Calculated properties

Rh$_2$V$_5$Ta [No. 115], Mn substitutional on Ta, 1 in 4 by PBEsol -> density of states within about 0.4 eV of the Fermi level 1.014 states/eV per atom, spin polarisation near the Fermi level 0.43 %, net spin moment of the cell 0.954 μB, largest spin moment on one atom 1.255 μB
PbFe$_3$Ba$_4$O$_{12}$ [No. 229], Ca substitutional on Ba, 1 in 8 by r2SCAN -> density of states within about 0.4 eV of the Fermi level 0.102 states/eV per atom, net spin moment of the cell 23.97 μB, largest spin moment on one atom 3.330 μB
ZnRh$_3$La$_2$ [No. 166], neutral H interstitial, 24-atom cell by LDA -> density of states within about 0.4 eV of the Fermi level 0.454 states/eV per atom
Sn$_4$Rh [No. 12] by HSEsol -> density of states within about 0.4 eV of the Fermi level 0.321 states/eV per atom
Nb3S4 [P63/m], Re substituting for Nb, 1 in 12 by GFN1-xTB (tight binding) -> density of states within about 0.4 eV of the Fermi level 0.779 states/eV per atom
GaPdMg [No. 187], neutral Mg-on-Ga antisite defect, 36-atom cell by optB88-vdW -> density of states within about 0.4 eV of the Fermi level 0.320 states/eV per atom
AlZrHf [No. 194] by r2SCAN -> density of states within about 0.4 eV of the Fermi level 0.825 states/eV per atom, shear modulus (Hill average) 62.98 GPa, Young's modulus (Hill average) 159.2 GPa, elastic constant C11 199.6 GPa, elastic constant C12 95.85 GPa, elastic constant C13 55.69 GPa
ZrNb2N3 [P-6m2] by HSE12s -> density of states within about 0.4 eV of the Fermi level 0.247 states/eV per atom
NiAs-type titanium monosulfide by r2SCAN -> density of states within about 0.4 eV of the Fermi level 0.608 states/eV per atom
InTi$_2$N [No. 194], Nb substitutional on In, 1 in 8 by MS1 -> density of states within about 0.4 eV of the Fermi level 0.526 states/eV per atom
AlCoPu [No. 189], W substitutional on Pu, 1 in 9 by rMS-RPBEl (remark: doubtful) -> density of states within about 0.4 eV of the Fermi level 1.809 states/eV per atom, spin polarisation near the Fermi level 64.56 %, net spin moment of the cell 34.08 μB, largest spin moment on one atom 5.033 μB
Al$_{12}$Mo$_2$NbTi [No. 139] by mBEEF -> density of states within about 0.4 eV of the Fermi level 0.347 states/eV per atom